First-principles data

crystal, case, theory, remark, attacked-Zn Bader charge [e], partial charge (Bader) on the leaving O [e], net Bader charge on the reacting molecule's F [e], q_Bader(transferred H) [e]
Zn₂SiO₄ (amorphous), "reaction Zn-O + HF → Zn-F + H-O of one molecule with one Zn-O bond, site: 2.05 Å Zn–O bond (typical), attacked Zn CN 4 (O), leaving O with 1 Si and 2 Zn neighbours at 104° and 116° to the bond, molecule present, not yet reacted", r²SCAN+rVV10, a learned potential made the glass, 1.36, -1.48, -0.81, 0.74